Calculated properties

Compound	Space group	Method	Remark	Energy of mixing from Mg3Au2Ge4 and Mg3Au2In4 in the C2/m structure [meV/atom]
Mg3Au2InGe3	Cm	HSE	doubtful: the cell and its end members may not have kept one structure	-5.262
Mg3Au2In3Ge	Cm	GGA-PBEsol	doubtful: the cell and its end members may not have kept one structure	8.644